Simulation summary

## CdZn3S3Se (Cm), neutral Zn-on-Cd antisite, under +1.6% of biaxial strain in the (001) plane (on the ordered crystal's own axes), 32-atom cell
DFT-PBE results
average outward breathing displacement of the defect's nearest neighbours: -0.137 angstrom
maximum host-atom displacement: 0.164 angstrom